Computed values

[r2SCAN+rVV10, for the best-conducting or the mean polarisation] rhombohedral K2BaCu3As3 (R-3c) (remark: above a zero of ε1 at 2.25 eV that is too damped to count): lowest plasmon energy (best-conducting or mean polarization) = 11.79 eV
[r2SCAN, for the best-conducting or the mean polarisation] trigonal Bi2Te (P-3m1): lowest plasmon energy (best-conducting or mean polarization) = 5.45 eV
[r2SCAN, for the best-conducting or the mean polarisation] Li6Au3In2Sb (I-4m2) (remark: above a zero of ε1 at 2.31 eV that is too damped to count): lowest plasmon energy (best-conducting or mean polarization) = 11.08 eV
[PBEsol, for the best-conducting or the mean polarisation] hexagonal Li2Sb (P-62m), wavelength: 555, thickness: 10 (remark: above a zero of ε1 at 2.64 eV that is too damped to count): lowest plasmon energy (best-conducting or mean polarization) = 12.98 eV
[r2SCAN, for the best-conducting or the mean polarisation] cubic Ta3Ga (Pm-3n), wavelength: 633, thickness: 10: lowest plasmon energy (best-conducting or mean polarization) = 20.33 eV
[r2SCAN, for the best-conducting or the mean polarisation] tetragonal Li2MgPb3 (P4/mmm): lowest plasmon energy (best-conducting or mean polarization) = 3.23 eV
[r2SCAN, for the best-conducting or the mean polarisation] rhombohedral MgPt2Al4 (R-3m): lowest plasmon energy (best-conducting or mean polarization) = 2.03 eV
[r2SCAN, for the best-conducting or the mean polarisation] LiY2Zn2 (P4/mbm): lowest plasmon energy (best-conducting or mean polarization) = 4.14 eV
[r2SCAN, for the best-conducting or the mean polarisation] trigonal Li8AlN (P3m1): lowest plasmon energy (best-conducting or mean polarization) = 5.42 eV
[r2SCAN+rVV10, for the best-conducting or the mean polarisation] rhombohedral TiSnS2 (R-3m): lowest plasmon energy (best-conducting or mean polarization) = 7.73 eV
[r2SCAN, for the best-conducting or the mean polarisation] tetragonal SrPd2Ge2 (I4/mmm): lowest plasmon energy (best-conducting or mean polarization) = 14.12 eV
[r2SCAN, for the best-conducting or the mean polarisation] cubic Sc2PtAu (Fm-3m) (remark: above a zero of ε1 at 2.37 eV that is too damped to count): lowest plasmon energy (best-conducting or mean polarization) = 11.90 eV
[r2SCAN, for the best-conducting or the mean polarisation] Zr5Al3 (P63/mcm) (remark: above a zero of ε1 at 1.13 eV that is too damped to count): lowest plasmon energy (best-conducting or mean polarization) = 16.28 eV
[r2SCAN+rVV10, for the best-conducting or the mean polarisation] orthorhombic NaNb2S4 (Pmm2): lowest plasmon energy (best-conducting or mean polarization) = 0.93 eV
[r2SCAN+rVV10, for the best-conducting or the mean polarisation] hexagonal YNi4B (P6/mmm): lowest plasmon energy (best-conducting or mean polarization) = 12.13 eV
[r2SCAN+rVV10, for the best-conducting or the mean polarisation] Y3Sn5Bi2 (Cmmm): lowest plasmon energy (best-conducting or mean polarization) = 14.14 eV
[r2SCAN, for the best-conducting or the mean polarisation] AuBe5-type ZrCu5: lowest plasmon energy (best-conducting or mean polarization) = 9.99 eV
[r2SCAN, for the best-conducting or the mean polarisation] Li21Nb3Rh2Te4 (P4/nmm), wavelength: 633, thickness: 10 (remark: above a zero of ε1 at 2.41 eV that is too damped to count): lowest plasmon energy (best-conducting or mean polarization) = 11.36 eV
[PBE, for the best-conducting or the mean polarisation] trigonal LiPd2Ga2 (P-3m1), wavelength: 633, thickness: 10: lowest plasmon energy (best-conducting or mean polarization) = 13.50 eV
[r2SCAN, for the best-conducting or the mean polarisation] CaMgC6P (P3m1), wavelength: 633, thickness: 10: lowest plasmon energy (best-conducting or mean polarization) = 1.90 eV
[r2SCAN, for the best-conducting or the mean polarisation] cubic Sc2Ru6C (Fm-3m), wavelength: 633, thickness: 10: lowest plasmon energy (best-conducting or mean polarization) = 11.08 eV
[r2SCAN, for the best-conducting or the mean polarisation] cubic Nb3N4 (Pm-3m): lowest plasmon energy (best-conducting or mean polarization) = 1.69 eV
[r2SCAN, for the best-conducting or the mean polarisation] rhombohedral Li4AgH3 (R-3m): lowest plasmon energy (best-conducting or mean polarization) = 2.72 eV
[r2SCAN, for the best-conducting or the mean polarisation] tetragonal Ni5SiB2 (I4/mcm) (remark: above a zero of ε1 at 2.94 eV that is too damped to count): lowest plasmon energy (best-conducting or mean polarization) = 22.60 eV
[r2SCAN, for the best-conducting or the mean polarisation] orthorhombic ScNbNi6 (Pmm2): lowest plasmon energy (best-conducting or mean polarization) = 9.73 eV
[r2SCAN+rVV10, for the best-conducting or the mean polarisation] orthorhombic BaPb (Cmcm): lowest plasmon energy (best-conducting or mean polarization) = 9.54 eV
[PBEsol, for the best-conducting or the mean polarisation] cubic Rb2AuTl (Fm-3m), wavelength: 633, thickness: 10: lowest plasmon energy (best-conducting or mean polarization) = 2.17 eV
[r2SCAN, for the best-conducting or the mean polarisation] ScRuB2 (Pnma), wavelength: 633, thickness: 10 (remark: above a zero of ε1 at 0.27 eV that is too damped to count): lowest plasmon energy (best-conducting or mean polarization) = 21.52 eV
[r2SCAN+rVV10, for the best-conducting or the mean polarisation] Li3Pt2Bi2 (R3m) (remark: above a zero of ε1 at 2.46 eV that is too damped to count): lowest plasmon energy (best-conducting or mean polarization) = 13.69 eV
[r2SCAN, for the best-conducting or the mean polarisation] tetragonal HfCuSiP (P4/nmm), wavelength: 633, thickness: 10: lowest plasmon energy (best-conducting or mean polarization) = 19.42 eV
[PBE, for the best-conducting or the mean polarisation] tetragonal Hf2Nb3 (I4/mmm), wavelength: 633, thickness: 10: lowest plasmon energy (best-conducting or mean polarization) = 12.41 eV
[r2SCAN, for the best-conducting or the mean polarisation] YAl4B (P6/mmm): lowest plasmon energy (best-conducting or mean polarization) = 15.81 eV